Simulation summary

CCSD(T)//ωB97X-D3(BJ) predicts that the reaction ClF5(g) + e⁻ → ClF4(g) + F⁻(g) (remark: not checked against measurements) has a thermochemical onset at 0 K of -1.58 eV.
PBE0-D3(BJ)//ωB97X-D3(BJ) predicts that the reaction SiH3SiH(g) + e⁻ → Si(SiH3)(g) + H⁻(g) (remark: not checked against measurements) has a thermochemical onset at 0 K of 2.46 eV.
ωB97M-V//ωB97X-D3(BJ) predicts that the gas-phase EI fragmentation HfFCl + e⁻ → [HfF]⁺ + Cl + 2e⁻ (remark: not checked against measurements; spin-contaminated) has a thermochemical onset at 0 K of 12.17 eV.
PBE0-D3(BJ)//ωB97X-D3(BJ) gives the gas-phase dissociative ionization e⁻ + Ni(CO)2(PMe3) → Ni(CO)2⁺ + PMe3 + 2 e⁻ (remark: not checked against measurements; the double hybrid and the other functionals disagree) a thermochemical onset at 0 K of 9.11 eV.
ωB97M-V//ωB97X-D3(BJ) predicts that the gas-phase dissociative ionization e⁻ + La(iPrCp) → La + iPrCp⁺ (rearranged) + 2 e⁻ (remark: not checked against measurements; a ground state's spin is unsure; spin-contaminated; an atom's spin-orbit lowering may be too small) has a thermochemical onset at 0 K of 11.08 eV.
ωB97M-V//ωB97X-D3(BJ) gives the gas-phase dissociative electron attachment e⁻ + NiCl2 → NiCl + Cl⁻ (remark: not checked against measurements; an electronic state is unsure) a thermochemical onset at 0 K of 0.15 eV.
r2SCAN-D4//ωB97X-D3(BJ) predicts that the reaction YI2(OH)(g) + e⁻ → YI(OH)(g) + I⁻(g) (remark: not checked against measurements) has a thermochemical onset at 0 K of 0.92 eV.
PBE0-D3(BJ)//ωB97X-D3(BJ) gives the gas-phase electron-impact dissociative ionization C5F10O + e⁻ → CF3⁺ + CF3CFC(O)CF3 + 2e⁻ (parent molecule: perfluoro(3-methyl-2-butanone)) a thermochemical onset at 0 K of 12.13 eV.
ωB97M-V//ωB97X-D3(BJ) predicts that the gas-phase dissociative ionization e⁻ + PMe2(OtBu) → PMe(OtBu)⁺ + CH3 + 2 e⁻ (remark: not checked against measurements) has a thermochemical onset at 0 K of 9.74 eV.
r2SCAN-D4//ωB97X-D3(BJ) predicts that the gas-phase ion-pair formation e⁻ + GaH(NMe2) → Ga(NMe2)⁺ + H⁻ + e⁻ (remark: not checked against measurements) has a thermochemical onset at 0 K of 8.10 eV.
r2SCAN-D4//ωB97X-D3(BJ) predicts that the gas-phase EI fragmentation SnClBr2 + e⁻ → [SnClBr]⁺ + Br + 2e⁻ (remark: not checked against measurements) has a thermochemical onset at 0 K of 11.17 eV.
CCSD(T)//ωB97X-D3(BJ) predicts that the reaction SnFCl3(g) + e⁻ → SnCl3(g) + F⁻(g) (remark: not checked against measurements) has a thermochemical onset at 0 K of 1.36 eV.
PBE0-D3(BJ)//ωB97X-D3(BJ) predicts that the gas-phase dissociative ionization e⁻ + In(hfac) → In + hfac⁺ (rearranged) + 2 e⁻ (hfac: hexafluoroacetylacetonato) (remark: not checked against measurements) has a thermochemical onset at 0 K of 14.24 eV.
ωB97M-V//ωB97X-D3(BJ) predicts that the gas-phase dissociative electron attachment e⁻ + CHF2I → CHF2 + I⁻ (remark: not checked against measurements) has a thermochemical onset at 0 K of -0.74 eV.
B2GP-PLYP-D3(BJ)//ωB97X-D3(BJ) gives the gas-phase dissociative electron attachment e⁻ + Mo(dmae) → Mo + dmae⁻ (dmae: 2-dimethylaminoethoxo) (remark: not checked against measurements) a thermochemical onset at 0 K of 1.72 eV.
ωB97M-V//ωB97X-D3(BJ) predicts that dissociative electron capture by gaseous BF2Br to give BFBr⁻ and atomic fluorine (remark: not checked against measurements) has a thermochemical onset at 0 K of 5.48 eV.